Relaxed structures from a DFT study of a free-standing (111) film of 5 cation layers cut from rhombohedral (R3) HfO2; indexed on a 5.1 × 5.1 × 5.1 Å cell, with 1 HF taken up on each face per 44 Å² cell, faces named by its polarization as cut

They can include metastable forms, forms that only their symmetry keeps from distorting, and reference structures, such as a clean host or a free molecule. Many lattices were held, and may come from another functional. Learned potentials proposed many of the starting structures, and made any amorphous part.

A film (2 F, 2 H, 20 Hf and 40 O atoms), relaxed in r2SCAN+rVV10:
64
Lattice="7.1319 0 0 3.5659 6.1764 0 0 0 30" pbc="T T F"
F 3.925 4.065 7.022
H 5.567 3.212 7.176
O 6.062 2.929 7.958
O 3.626 0.093 8.448
O 0.242 0.276 8.4
O 1.811 3.092 8.476
Hf 3.603 4.293 8.924
Hf 1.952 1.143 9.058
Hf 5.542 1.136 9.2
Hf 7.322 4.235 9.194
O 3.982 2.396 9.716
O 9.141 5.283 9.721
O 5.376 4.94 9.853
O 7.065 2.232 10.068
O 2.094 1.125 11.07
O 7.386 4.384 11.251
O 5.291 0.993 11.377
O 3.528 4.171 11.518
Hf 3.668 2.166 12.017
Hf 5.432 5.209 11.951
Hf 7.206 2.157 12.086
Hf 9.039 5.244 12.099
O 5.576 3.238 12.643
O 0.27 0.211 12.652
O 3.45 0.039 12.929
O 8.861 3.029 12.89
O 3.78 2.239 14.114
O 9.136 5.297 14.134
O 7.008 2.033 14.412
O 5.232 5.109 14.394
Hf 0.065 0.059 15.035
Hf 3.568 0.054 14.968
Hf 1.828 3.132 14.98
Hf 5.371 3.158 15.024
O 1.968 1.181 15.609
O 7.324 4.257 15.591
O 5.195 0.994 15.87
O 3.419 4.053 15.89
O 0.183 0.076 17.074
O 5.47 3.263 17.114
O 8.756 3.052 17.361
O 6.929 6.08 17.352
Hf 5.293 1.046 17.905
Hf 7.126 4.133 17.918
Hf 3.531 4.124 17.986
Hf 1.768 1.08 18.053
O 3.672 2.119 18.488
O 9.04 5.297 18.626
O 6.945 1.908 18.753
O 5.104 5.166 18.934
O 7.265 4.06 19.936
O 1.823 1.352 20.151
O 5.192 1.006 20.282
O 3.217 3.895 20.288
Hf 7.01 2.056 20.81
Hf 8.789 5.154 20.804
Hf 5.247 5.148 20.947
Hf 3.598 1.997 21.077
O 5.389 3.198 21.526
O 7.14 0.021 21.557
O 6.957 6.015 21.603
O 8.266 3.363 22.047
H 8.769 3.076 22.823
F 3.271 2.228 22.978

A film (2 F, 2 H, 20 Hf and 40 O atoms), relaxed in r2SCAN+rVV10:
64
Lattice="7.1319 0 0 3.5659 6.1764 0 0 0 30" pbc="T T F"
F 1.497 0.789 6.997
H 3.488 5.961 7.157
O 10.143 5.685 7.953
O 5.329 3.031 8.442
O 7.182 5.869 8.387
O 8.834 3.106 8.462
Hf 1.843 0.949 8.9
Hf 7.077 3.955 9.05
Hf 5.273 0.853 9.193
Hf 3.503 3.934 9.186
O 7.148 1.573 9.706
O 3.494 1.833 9.71
O 5.088 5.271 9.845
O 9.027 5.16 10.059
O 6.99 3.841 11.063
O 3.6 3.805 11.241
O 5.276 1.143 11.367
O 1.776 1.077 11.52
Hf 5.291 5.088 11.943
Hf 7.103 1.959 12.013
Hf 3.516 1.944 12.095
Hf 8.892 5.076 12.078
O 3.509 5.945 12.636
O 7.11 5.88 12.645
O 5.368 3.214 12.925
O 8.82 3.21 12.886
O 3.514 1.835 14.13
O 7.109 1.826 14.108
O 5.304 5.313 14.392
O 8.884 5.313 14.41
Hf 5.324 3.105 14.964
Hf 8.86 3.073 14.977
Hf 7.08 6.134 15.035
Hf 10.676 6.166 15.022
O 3.52 3.926 15.589
O 7.1 3.925 15.607
O 1.727 1.236 15.89
O 5.322 1.227 15.869
O 3.582 6.029 17.113
O 7.034 6.025 17.074
O 8.895 3.293 17.363
O 5.294 3.359 17.354
Hf 5.322 1.118 17.904
Hf 3.513 4.163 17.921
Hf 1.735 1.103 17.986
Hf 7.113 4.15 18.056
O 7.062 1.985 18.478
O 3.563 1.919 18.632
O 8.802 5.434 18.758
O 5.413 5.397 18.935
O 3.376 4.078 19.94
O 7.316 3.967 20.155
O 5.344 1.228 20.289
O 1.689 1.489 20.292
Hf 3.564 2.208 20.806
Hf 8.901 5.304 20.813
Hf 5.326 5.283 20.949
Hf 6.995 2.113 21.099
O 3.569 6.132 21.538
O 3.509 0.032 21.556
O 5.221 3.369 21.612
O 2.259 3.553 22.046
H 8.918 3.278 22.844
F 7.339 2.271 23.003

A film (2 F, 2 H, 20 Hf and 40 O atoms), relaxed in r2SCAN+rVV10:
64
Lattice="7.1319 0 0 3.5659 6.1764 0 0 0 30" pbc="T T F"
F 3.901 4.051 7.016
H 5.53 3.197 7.166
O 6.034 2.91 7.943
O 3.6 0.08 8.432
O 0.214 0.259 8.396
O 1.785 3.074 8.463
Hf 3.576 4.276 8.918
Hf 1.927 1.127 9.047
Hf 5.514 1.121 9.187
Hf 7.293 4.216 9.179
O 3.954 2.378 9.713
O 9.107 5.264 9.706
O 5.354 4.923 9.839
O 7.036 2.222 10.054
O 2.059 1.111 11.059
O 7.358 4.369 11.243
O 5.275 0.973 11.362
O 3.502 4.169 11.499
Hf 5.409 5.195 11.94
Hf 3.648 2.154 12.018
Hf 7.185 2.14 12.072
Hf 9.01 5.228 12.071
O 5.542 3.215 12.598
O 0.252 0.198 12.677
O 3.42 0.044 12.914
O 8.847 3.007 12.875
O 3.765 2.234 14.125
O 9.094 5.28 14.102
O 6.982 2.039 14.395
O 5.224 5.084 14.377
Hf 0.035 0.037 14.998
Hf 3.555 0.03 14.957
Hf 5.363 3.149 15.031
Hf 8.932 3.133 14.968
O 1.922 1.156 15.561
O 7.324 4.256 15.626
O 5.203 0.947 15.853
O 3.372 4.095 15.872
O 0.164 0.069 17.102
O 5.438 3.252 17.063
O 8.768 2.999 17.347
O 6.893 6.112 17.33
Hf 5.288 1.016 17.889
Hf 1.739 1.056 17.92
Hf 3.505 4.131 17.973
Hf 7.124 4.127 18.017
O 8.962 5.25 18.45
O 3.716 2.138 18.627
O 6.857 2.028 18.736
O 5.199 4.981 18.914
O 1.748 1.222 19.931
O 7.384 4.044 20.133
O 5.21 0.941 20.269
O 3.151 3.984 20.265
Hf 3.472 2 20.788
Hf 7.02 2.006 20.793
Hf 5.252 5.115 20.928
Hf 8.828 5.246 21.081
O 0.072 0.029 21.521
O 5.318 3.134 21.533
O 6.858 6.16 21.592
O 1.652 2.462 22.025
H 8.785 3.003 22.827
F 8.863 4.873 22.985
